Computed values

With r²SCAN, we obtain for Ba2MgIr4Ge4 [Cmcm] a Fermi-level density of states g(E<sub>F</sub>) in the presence of SOC of 0.42 per eV per atom.
With r²SCAN, we obtain for cubic Pd<sub>12</sub>W [Im-3, cubic] a Fermi-level density of states g(E<sub>F</sub>) in the presence of SOC of 0.71 per eV per atom.